Calculated properties

According to perturbation theory (r2SCAN), As₄BeGe₂Mg (I4̄, No. 82) has an optical dielectric constant (AMSET input) of 11.1. According to perturbation theory (r2SCAN), In2TeSe4 (I4/m) has an optical dielectric constant (AMSET input) of 9.1.